{"compound": "a Si dangling bond (backed by two Si and one O) near the interface of SiO2 on Si0.75Ge0.25(001) strained to Si", "system": "0.7 Å into the Si0.75Ge0.25 from interface 2, total charge 0, reaction: Si• + H2O → Si-OH + H", "method": "HISS", "remark": "one path at one site in one model; the released atom ends up bonded, not free; an end point may not be fully relaxed; more than one step, with one saddle converged; the path dips below its start; not checked against measurements", "activation barrier in the forward direction [eV]": 0.18}
{"compound": "normal O site near the interface of an amorphous HfO2 film on amorphous InGaZn4O7", "system": "6.7 Å into the amorphous InGaZn4O7 from interface 1, total charge +1, reaction: O-H → H on another O, sought towards the channel's middle", "method": "HISS", "remark": "one path at one site in one model; the start is hardly a minimum; not checked against measurements", "activation barrier in the forward direction [eV]": 0.05, "reaction energy [eV]": -0.21}